Calculated properties

r2SCAN+rVV10 gives trigonal ZnSc2Mo3N6 [#156] (remark: the magnetic order is undecided) a maximum magnetic moment on an individual atom of 0.14 μB, a magnetization of 0.00 T, an absolute DOS spin polarization at EF of 0.00 % and a magnetic energy difference ΔE = E_other − EFM (lowest-energy other order) of 0.0 meV per magnetic atom.
r2SCAN+U gives monoclinic HfV3O8 [#7] (remark: the magnetic order is undecided) a maximum magnetic moment on an individual atom of 0.79 μB, a magnetization of 0.09 T and a magnetic energy difference ΔE = E_other − EFM (lowest-energy other order) of -4 meV per magnetic atom.
DFT-r2SCAN predicts that Sc6Fe16Ga7 [Fm-3m] has a maximum magnetic moment on an individual atom of 2.87 μB, a magnetization of 1.05 T, an absolute DOS spin polarization at EF of 27 % and a magnetic energy difference ΔE = E_other − EFM (lowest-energy other order) of 19 meV per magnetic atom.
r2SCAN+U predicts that monoclinic V2P2O7 [#14] has a maximum magnetic moment on an individual atom of 2.28 μB, a magnetization of 0.00 T and a magnetic energy difference ΔE = E_other − EFM (lowest-energy other order) of -25 meV per magnetic atom.
DFT-r2SCAN predicts that monoclinic Pb3NiNb3SbO13 [#9] has a maximum magnetic moment on an individual atom of 1.64 μB, a magnetization of 0.00 T and a magnetic energy difference ΔE = E_other − EFM (lowest-energy other order) of -2.2 meV per magnetic atom.
DFT-r2SCAN predicts that Ca5Fe2N4 [P4/ncc] (remark: the magnetic order is undecided) has a maximum magnetic moment on an individual atom of 2.46 μB, a magnetization of 0.00 T and a magnetic energy difference ΔE = E_other − EFM (lowest-energy other order) of -1 meV per magnetic atom.
DFT-r2SCAN gives orthorhombic TiV2Ni6 [#71] (remark: the magnetic order is undecided) a maximum magnetic moment on an individual atom of 0.32 μB, a magnetization of 0.00 T, an absolute DOS spin polarization at EF of 0.00 % and a magnetic energy difference ΔE = E_other − EFM (lowest-energy other order) of -2 meV per magnetic atom.
DFT-r2SCAN gives cubic Fe2CoNi [#225] a maximum magnetic moment on an individual atom of 3.12 μB, a magnetization of 2.25 T, an absolute DOS spin polarization at EF of 79 % and a magnetic energy difference ΔE = E_other − EFM (lowest-energy other order) of 166 meV per magnetic atom.